{"formula": "grain-boundary diffusion of F along the Σ11 (113)[1-10] symmetric tilt boundary of fcc Rh", "xc": "RPBE", "remark": "the same calculation in r2SCAN missed its lab check", "E_m(F_Rh–V_Rh) along [1-10] [eV]": 1.34, "E_m(F_Rh–V_Rh) along [33-2] [eV]": 1.86, "interstitial F migration energy along [1-10] [eV]": 0.21, "interstitial F migration energy along [33-2] [eV]": 0.71}
{"formula": "F interface diffusion at the Rh(111) ∥ β-Si3N4(0001) CSL interface", "case": "domain-matched at 25:3 surface unit cells, 30° twist, Si3N4 carrying strains of 2% and 2%", "xc": "DFT-r2SCAN", "remark": "this method missed its lab check; an idealized interface", "E_m(F_Rh–V_Rh) along [-101] [eV]": 2.91, "E_m(F_Rh–V_Rh) along [1-21] [eV]": 2.91}